{"compound": "diamond cubic Si", "system": "gold–indium complex (Au_Si–In_Si), charge +1, spin 1/2, about Cs symmetry, nucleus: Au with 3 Si at 2.40 to 2.43 Å and 1 In at 2.73 Å, part of the defect, 2.4 Å from the atom with the most spin", "method": "HSE06", "remark": "transition-metal guests' couplings missed their lab check", "¹⁹⁷Au principal hyperfine coupling constant of smallest magnitude [MHz]": -6.73, "middle-magnitude ¹⁹⁷Au hyperfine A-tensor eigenvalue [MHz]": -51.1, "largest-magnitude ¹⁹⁷Au hyperfine A-tensor eigenvalue [MHz]": -58.7, "core-polarization contribution to the isotropic ¹⁹⁷Au hyperfine coupling [MHz]": -1.28}